Computed values

According to GGA-PBEsol, CNNaO [R3m] (4 GPa) has a calculated band-gap energy of 4.49 eV. At the PBEsol+DMFT level, CoO4Re [Cmmm] shows a calculated band-gap energy of 0.00 eV. According to HSE, Ba3Sr2Nb4O15 [P3m1] has a calculated band-gap energy of 4.19 eV. According to M06-SX, CaO8Sc4Sr [Amm2] has a calculated band-gap energy of 4.96 eV. At the HSE level, MgPt6Zn [Fm-3m] shows a calculated band-gap energy of 0.00 eV. At the SCAN level, β1-AlCu3 [Fm-3m] shows a calculated band-gap energy of 0.00 eV. According to SCAN, MnRh2Ti [P4/mmm] (remark: not the ground state) has a calculated band-gap energy of 0.00 eV. At the HSE level, CSr3 [Cmme] (1.5 GPa) shows a calculated band-gap energy of 0.00 eV. At the HSE level, SrPbGe2O6 [Fm-3m] shows a calculated band-gap energy of 1.26 eV. At the r²SCAN level, Mo2CrRuN4 [P3m1] (P3m1 order with 4% unlike pairs) shows a calculated band-gap energy of 0.00 eV. At the HSEsol level, AgAl3Ba2In4 [P-4m2] shows a calculated band-gap energy of 0.00 eV. According to evGW0@r²SCAN, BaSbSe2F [P21/c] has a calculated band-gap energy of 2.46 eV.